DFT results

With DFT-HSE06, we obtain for the neutral Ga vacancy (V(Ga)) in a sheet of GaSe (36 atoms per supercell) (remark: doubtful) a net spin magnetisation per cell of 1 Bohr magnetons.
With DFT-PBE, we obtain for the CrN (11-20) surface (P-6m2, No. 187) (9.4 Å thick film) a DOS near E_F (about ±0.2 eV) of 0.932 states/eV per atom.
Calculations on TiCsI3 (Pm-3m, No. 221) with DFT-PBEsol yield a maximum atom-resolved spin moment of 1.347 Bohr magnetons.
With DFT-r2SCAN, we obtain for Ba substituting for Cs in rock-salt CsF (Fm-3m) (1 in 16) a lattice parameter a of 6.042 angstrom, a mean dopant–neighbour distance over the 6 closest atoms of 2.625 angstrom and a ΔV_atom/V_atom of 1.400 %.
With DFT-PBE, we obtain for In4Al2N3P3 (Cm, No. 8) a calculated energy band gap of 0.00 eV.
With PBE+D3(BJ), we obtain for an As-on-S substitution (As(S)) in demicheleite-(Cl) (BiSCl) (1 in every 8 substituted) (remark: doubtful: the moment doesn't fit the electron count, so bands are partly filled on this k-mesh) a calculated maximum gap around the Fermi energy of 1.327 eV and a calculated HOMO-LUMO gap of 0.000 eV. Measurements on undoped BiSCl (SbSI type, Pnma) find a band gap of 1.89 eV.
Calculations on the FeB-type TiSi (100) surface (6.5 Å thick film) with MACE-MPA-0 (machine-learned potential) yield a surface formation energy of 2.23 J/m^2.
Calculations on the (11-20) surface of ZnGeAs2 (R3m) (6.0 Å film) with DFT-PBE yield a work function of 5.09 eV.
Calculations on a Cl-on-Br substitution (Cl(Br)) in a sheet of Y2C2IBr (1 in every 4 substituted) with DFT-PBE (remark: doubtful) yield a work function of 4.57 eV.
With DFT-PBEsol, we obtain for a (110) film of PbCdPt (≈9 Å thick, Cd → Hg substitution at the outermost Cd sites) a work function of 4.42 eV.
With MACE-MPA-0 (machine-learned potential), we obtain for SnSi2Ge2 (Cm, No. 8) a bulk modulus B_0 of 67 GPa.
With DFT-HSE06, we obtain for the neutral Te vacancy (V(Te)) (site 1 of 4) in Zn2MgTe3 (P-4m2, No. 115) (24 atoms per supercell) a calculated maximum gap around the Fermi energy of 2.044 eV and a calculated HOMO-LUMO gap of 2.044 eV.
Calculations on the (001) surface of Cu2GaAlO4 (Pnnm) (4.4 Å film) with DFT-PBEsol yield an E_vac − E_CBM of 3.82 eV.
With DFT (LDA), we obtain for a sheet of 2H-WTe2 (layer number N = 1) an ionization energy of 5.00 eV.
With DFT-HSE06, we obtain for a sheet of CdPO3 an E_vac − E_CBM of 5.47 eV.
Calculations on the neutral O vacancy (V(O)) (next to 2 Hf and 1 Ti) in TiZrHf2O8 (Pm, No. 6) (24-atom simulation cell, with respect to the elemental phases) with DFT-PBEsol yield an E_f of 5.33 eV.
Calculations on the neutral Ge vacancy (V(Ge)) (site 2 of 5) in Ge7Si (Amm2, No. 38) (32-atom cell, Ge-rich growth conditions) with LAK (remark: doubtful: it includes the strain energy of another functional's geometry) yield an E_f of 2.83 eV.
With DFT-PBE, we obtain for the (10-10) surface of NiAs-type VP (P63/mmc) (8.0 Å film) (remark: doubtful: it includes the strain energy of another functional's geometry) a surface formation energy of 1.60 J/m^2.
With DFT-PBEsol, we obtain for the (110) surface of W3Mo4 (C2/m) (8.6 Å film) a work function of 4.47 eV.
Calculations on Bi substituting for Se (site 5 of 6) in W3MoS2Se6 (Pm) (1 in 12) with PBE+D3(BJ) (remark: doubtful: the moment doesn't fit the electron count, so bands are partly filled on this k-mesh) yield a calculated maximum gap around the Fermi energy of 0.400 eV and a calculated HOMO-LUMO gap of 0.000 eV.
Calculations on Al2InN3 (P-3m1) with DFT-HSE06 yield a calculated energy band gap of 3.66 eV.
With DFT-PBEsol, we obtain for the cubic Na3SbSe4 (001) surface (11.1 Å thick film) a surface formation energy of 0.25 J/m^2.
Calculations on neutral H at an interstitial site (H(i)) in Y2Ca2CAs2 (P-6m2, No. 187) (28-atom simulation cell, with respect to the elemental phases) with PET-MAD-S 1.6 (machine-learned potential) yield an E_f of -0.92 eV.
Calculations on La substituting for Ca in CaFCl (P63/mmc) (1 in 8) with HSE06+D3(BJ)-ATM yield a calculated maximum gap around the Fermi energy of 6.039 eV, a calculated HOMO-LUMO gap of 0.312 eV, a net spin magnetisation per cell of 1 Bohr magnetons and a maximum atom-resolved spin moment of 0.249 Bohr magnetons.
Calculations on the Ta2HfC3 (10-10) surface (P-3m1, No. 164) (11.0 Å thick film) with PET-OMat-S (machine-learned potential) yield a surface formation energy of 3.46 J/m^2.
Calculations on Ti2NiCoO6 (R3, No. 146) with BLYP (remark: not the ground state; doubtful: it includes the strain energy of another functional's geometry) yield a ΔE_f of -2.24 eV/atom.
With MACE-MPA-0+D3(BJ) (machine-learned potential), we obtain for Sn3Se2S4 (P-1, No. 2) a V/N of 23.2 A^3/atom.
Calculations on tetragonal ZrO2 with DFT-PBEsol yield a static k value of 49.5. Measurements on it find a static permittivity of 26 (tetragonal, ceramic, 298 K, at 100 kHz).
With r²SCAN+rVV10, we obtain for the RuMoN2 (11-20) surface (P63/mmc, No. 194) (7.1 Å thick film) (remark: doubtful: it includes the strain energy of another functional's geometry) a surface formation energy of 2.29 J/m^2.
Calculations on an In-on-Y substitution (In(Y)) (site 1 of 2) in AlGaY2O6 (R3, No. 146) (1 in every 8 substituted) with DFT-PBEsol yield an energy of substitution of 4.70 eV.
With DFT-r2SCAN, we obtain for the ZrCo2Si2 (100) surface (I4/mmm, No. 139) (7.4 Å thick film) (remark: doubtful: it includes the strain energy of another functional's geometry) a surface formation energy of 2.83 J/m^2.
Calculations on RuZrSr2O6 (I4/m, No. 87) with DFT (LDA) yield a calculated energy band gap of 0.00 eV.